Sb4TeS5 (space group Pmn21), carriers: electrons
functional: DFT-HSE06
least vertical distance from the electrons' band to the next, near its edge, in HSE06 without spin-orbit coupling, up to 5 eV: 0.00 eV

PtGeS (space group Pca2_1, No. 29), carriers: electrons
functional: DFT-HSE06
least vertical distance from the electrons' band to the next, near its edge, in HSE06 without spin-orbit coupling, up to 5 eV: 0.35 eV